formula	space group	case	method	remark	relative energy taking the Pm atomic ordering with 50% unlike-species pairs as zero [meV per atom]
Ga3Al5N8	Pm	Pm order with 58% unlike pairs	r2SCAN+D3(BJ)	doubtful: it includes the strain energy of another functional's geometry	-4.240